Simulation summary

- the reaction (CH3)3CNH2* → CH3C(CH2)(CH3)NH2* + H* on Ir(111) precovered with 2.5 Me-amd per nm², 1.61 nm² cell, Me-amd: N,N'-dimethylacetamidinate: harmonic transition-state theory on rev-vdW-DF2 (remark: this method missed its lab check on clean surfaces' barriers; may be too fast, as any rise to the separated fragments isn't counted) decadic logarithm of the forward rate coefficient in s⁻¹ at 200 °C 5.6, decadic logarithm of the forward rate coefficient in s⁻¹ at 300 °C 6.8, decadic logarithm of the forward rate coefficient in s⁻¹ at 400 °C 7.7
- reaction Rh(MeCp)(chd)* → Rh(MeCp)* + chd* on Rh(211) precovered with 7.3 CO per nm², 1.78 nm² cell, chd: 1,3-cyclohexadiene: harmonic transition-state theory on optB88-vdW//rev-vdW-DF2 (remark: the same calculation in rev-vdW-DF2 missed its lab check on clean surfaces' barriers; the saddle has no imaginary mode on a rigid slab; the layer rearranges into a higher form than its reference, and a lower one may exist; the saddle is mainly another motion than the bond's breaking; may be too fast, as any rise to the separated fragments isn't counted) decadic logarithm of the forward rate coefficient in s⁻¹ at 200 °C -4.5, decadic logarithm of the forward rate coefficient in s⁻¹ at 300 °C -1.6, decadic logarithm of the forward rate coefficient in s⁻¹ at 400 °C 0.5, log₁₀ of the reaction probability per gas-surface collision at 300 °C, without blocking by the layer 0.0
- HCHO* → HCO* + H* on Ru(0001) already carrying 9.8 × 10¹⁴ CO/cm², in-plane cell area 1.02 nm²: harmonic transition-state theory on RPBE//rev-vdW-DF2 decadic logarithm of the forward rate coefficient in s⁻¹ at 200 °C 7.5, decadic logarithm of the forward rate coefficient in s⁻¹ at 300 °C 8.3, decadic logarithm of the forward rate coefficient in s⁻¹ at 400 °C 8.9, log10 of the reverse rate constant in s⁻¹ at 300 °C, per site at unit coverages 6.5
- the reaction TiCl4* + SiI3* → TiCl3* + SiClI3* on Si/Ti-terminated C54-TiSi2(131) (axes a < b < c): harmonic transition-state theory on r²SCAN+rVV10//rev-vdW-DF2 (remark: the same calculation in rev-vdW-DF2 missed its lab check on barriers; the saddle has no imaginary mode on a rigid slab; close to its periodic image, so may depend on the cell's size; a much lower path may exist; a reactant or product has no intact minimum; further bonds break past the saddle) 200 °C forward rate constant per site at unit coverages, log10(k/s⁻¹) -5.1, 300 °C forward rate constant per site at unit coverages, log10(k/s⁻¹) -2.0, 400 °C forward rate constant per site at unit coverages, log10(k/s⁻¹) 0.3
- the reaction Al(CH3)3F* + RuF4* → Al(CH3)2F* + Ru(CH3)F4* on Al/Ru-terminated RuAl(110): harmonic transition-state theory on rev-vdW-DF2 (remark: this method missed its lab check on barriers; a bond is so stretched that an adsorbate may be little more than its pieces; the path may not begin at the reactant's pose; further bonds break past the saddle) 200 °C forward rate constant per site at unit coverages, log10(k/s⁻¹) 2.2, 300 °C forward rate constant per site at unit coverages, log10(k/s⁻¹) 4.1, 400 °C forward rate constant per site at unit coverages, log10(k/s⁻¹) 5.5
- the reaction CHNH* → HCN* + H* on Al/Cu-terminated θ-CuAl2(101): harmonic transition-state theory on RPBE//rev-vdW-DF2 decadic logarithm of the forward rate coefficient in s⁻¹ at 200 °C 0.4, decadic logarithm of the forward rate coefficient in s⁻¹ at 300 °C 2.6, decadic logarithm of the forward rate coefficient in s⁻¹ at 400 °C 4.2, log10 of the reverse rate constant in s⁻¹ at 300 °C, per site at unit coverages 4.3
- splitting of SiH3CH3* into CH3* and SiH3* on the silicon-terminated (10-12) face of NbSi2 already carrying 9.1 adsorbed chlorine atoms per square nanometer, in-plane cell area 1.53 nm²: harmonic transition-state theory on rev-vdW-DF2 (remark: this method missed its lab check on clean surfaces' barriers; the surface itself rearranges; an adsorbed state may be short-lived; the layer has a lower arrangement that the search missed; the layer rearranges into a lower form than its reference; the search may have missed a lower arrangement of the layer; may include a further rebuilding of the surface; only an estimate, as no saddle converged) decadic logarithm of the forward rate coefficient in s⁻¹ at 200 °C -4.8, decadic logarithm of the forward rate coefficient in s⁻¹ at 300 °C -2.3, decadic logarithm of the forward rate coefficient in s⁻¹ at 400 °C -0.6
- reaction Ni(Cp)* + H* → Ni* + CpH* on Ni(111): harmonic transition-state theory on r²SCAN+rVV10//rev-vdW-DF2 (remark: the same calculation in rev-vdW-DF2 missed its lab check on barriers; the saddle is only one stage's, and another may be higher; DFT didn't follow the whole path) 200 °C forward rate constant per site at unit coverages, log10(k/s⁻¹) -0.9, 300 °C forward rate constant per site at unit coverages, log10(k/s⁻¹) 1.4, 400 °C forward rate constant per site at unit coverages, log10(k/s⁻¹) 3.0, log10 of the reverse rate constant in s⁻¹ at 300 °C, per site at unit coverages 10.4
- reaction Si(CH3)(OC(CH3)(CHC(CH3)(O)))* → acac* + SiCH3* on Pt(111), acac: acetylacetonate: harmonic transition-state theory on optB88-vdW//rev-vdW-DF2 (remark: the same calculation in rev-vdW-DF2 missed its lab check on barriers) decadic logarithm of the forward rate coefficient in s⁻¹ at 200 °C 3.9, decadic logarithm of the forward rate coefficient in s⁻¹ at 300 °C 5.6, decadic logarithm of the forward rate coefficient in s⁻¹ at 400 °C 6.8, log10 of the reverse rate constant in s⁻¹ at 300 °C, per site at unit coverages 11.2
- N2H4* → NH2NH* + H* on Mo(110) precovered with 6.2 I/nm², in-plane cell area 1.12 nm²: harmonic transition-state theory on rev-vdW-DF2 (remark: this method missed its lab check on clean surfaces' barriers) decadic logarithm of the forward rate coefficient in s⁻¹ at 200 °C 6.8, decadic logarithm of the forward rate coefficient in s⁻¹ at 300 °C 7.9, decadic logarithm of the forward rate coefficient in s⁻¹ at 400 °C 8.7, log10 of the reverse rate constant in s⁻¹ at 300 °C, per site at unit coverages -1.2
- bond scission of adsorbed SiBr3N(CH3)2 that gives N(CH3)2* and SiBr3* on the Si-terminated (110) surface of Mo5Si3: harmonic transition-state theory on RPBE//rev-vdW-DF2 (remark: only an estimate, as no saddle converged; further bonds break past the saddle; the reactant is unbound in this method, so this means little) decadic logarithm of the forward rate coefficient in s⁻¹ at 200 °C 8.6, decadic logarithm of the forward rate coefficient in s⁻¹ at 300 °C 9.2, decadic logarithm of the forward rate coefficient in s⁻¹ at 400 °C 9.7
- splitting of SiCl3OH* into SiCl3* and OH* on the silicon-terminated (110) face of Mo3Si already carrying 11.8 adsorbed oxygen atoms per square nanometer, in-plane cell area 1.35 nm²: harmonic transition-state theory on RPBE//rev-vdW-DF2 (remark: the surface itself rearranges; it may split as it lands; the layer has a lower arrangement that the search missed; only an estimate, as no saddle converged; the reactant is unbound in this method, so this means little) decadic logarithm of the forward rate coefficient in s⁻¹ at 200 °C -10.5, decadic logarithm of the forward rate coefficient in s⁻¹ at 300 °C -6.4, decadic logarithm of the forward rate coefficient in s⁻¹ at 400 °C -3.4